HSE06 gives a C dangling bond (backed by three Si) near the interface of nitrided SiO2 on 4H-SiC(11-20) (0.7 Å into the 4H-SiC from interface 2, total charge 0, reaction: C• + H2 → C-H + H) (remark: one path at one site in one model; this method missed its lab check) an E$_{IS}$ relative to neutral DB + H$_{2}$(g) of 0.06 eV, a transition-state energy relative to the isolated neutral dangling bond and gas-phase H$_{2}$ of 0.62 eV, an E$_{FS}$ relative to neutral DB + H$_{2}$(g) of 0.11 eV and a ΔE$_{rxn}$ (separated reactants → separated products) of 0.07 eV. LC-ωPBE predicts that a Si dangling bond (backed by three O) near the interface of SiO2 on Si(001) (model 4) (3.3 Å into the amorphous SiO2 from interface 1, total charge 0, reaction: Si• + H2 → Si-H + H) (remark: one path at one site in one model; the same calculation in HSE06 missed its lab check) has an E$_{IS}$ relative to neutral DB + H$_{2}$(g) of 0.14 eV, a transition-state energy relative to the isolated neutral dangling bond and gas-phase H$_{2}$ of 0.70 eV and a ΔE$_{rxn}$ (separated reactants → separated products) of 0.26 eV. r2SCAN predicts that silicon dangling bond with two Si neighbors and one O neighbor, near the interface of a HfO$_{2}$/SiO$_{2}$ bilayer on Si(001) (0.6 Å into the Si from interface 1, the upper (001) face of Si against SiO2, total charge 0, reaction: Si• + H2 → Si-H + H) (remark: one path at one site in one model; the released atom ends up bonded, not free; the same calculation in HSE06 missed its lab check) has an E$_{IS}$ relative to neutral DB + H$_{2}$(g) of -0.26 eV, a transition-state energy relative to the isolated neutral dangling bond and gas-phase H$_{2}$ of 0.92 eV, an E$_{FS}$ relative to neutral DB + H$_{2}$(g) of 0.22 eV and a ΔE$_{rxn}$ (separated reactants → separated products) of 1.12 eV.